DFT results

Q: What does PBEsol give for Zr2Fe8SiGe3 in Amm2?
A: The energy of mixing from ZrFe4Si2 and ZrFe4Ge2 in the P42/mnm structure is 0.164 meV/atom, the Poisson's ratio (Hill average) is 0.297, the longitudinal speed of sound in a polycrystal is 6.379 km/s, the transverse speed of sound in a polycrystal is 3.425 km/s and the elastic Debye temperature is 487.2 K.

Task: estimate the HISS result for Fe8GeSi3Zr2 in Amm2, No. 38 (remark: doubtful).
Answer: energy of mixing from ZrFe4Si2 and ZrFe4Ge2 in the P42/mnm structure -1.126 meV/atom